First-principles data

DFT-r2SCAN run on HNSr(010) slab (Pnma), d_slab = 5.8 Å finished: electron affinity = 1.74 eV
r2SCAN+rVV10 run on HfPt2S3Se3, N substituting for S (site 2 of 3) in a sheet, 1 in 9 (remark: doubtful) finished: electron affinity = 5.40 eV
DFT-r2SCAN run on In₂O₅Zn₂(112̄0) slab (R3m), d_slab = 6.9 Å finished: electron affinity = 4.58 eV
DFT-PBEsol run on CaLaPTe (R3m), (11-20) surface, 10.8 Å film finished: electron affinity = 3.19 eV
vdW-DF run on cuprite (Cu₂O), (311) surface, d_slab = 3.8 Å finished: electron affinity = 4.29 eV [experiment: Cu2O (cuprite, Pn-3m): electron affinity = 3.3 eV (approximate)]
DFT-PBEsol run on AsCa₂Cu₂Sb(112̄0) slab (P6̄m2), d_slab = 6.4 Å finished: electron affinity = 3.90 eV
DFT-r2SCAN run on Ag₂GeO₃(100) slab (Cmc2₁), d_slab = 4.8 Å finished: electron affinity = 4.22 eV
HISS+SOC run on AlGaSe₃ (Cmc2₁), 2D form, thickness of 3 layers finished: electron affinity = 3.82 eV
DFT-r2SCAN run on Sn5S6 (C2/m), (110) surface, 11.8 Å film (remark: doubtful: the cells may differ in a second way, such as a distortion that only some of them made, so their differences needn't come from the stated change) finished: electron affinity = 4.30 eV
DFT-r2SCAN run on In2GaAsSb2 (I-4m2), (100) surface, 8.8 Å film finished: electron affinity = 3.94 eV
HLE16 run on F₂Ra₂Te(100) slab (I4/mmm), d_slab = 4.4 Å finished: electron affinity = 1.72 eV
DFT-HSE06 run on O₈Sn₃Sr₂(110) slab (C2/m), d_slab = 11.1 Å finished: electron affinity = 2.86 eV